Calculated properties

r²SCAN predicts that Ga4GeSb2Se [I-42m] has an a-axis length of 5.948 Å, a cell length c of 11.91 Å, a mass density of 5.312 g cm⁻³ and an average nearest-neighbor distance of 2.517 Å.

PBEsol gives tetragonal YSn2N3 [I4/mmm, #139] a cell volume per atom of 14 A^3/atom.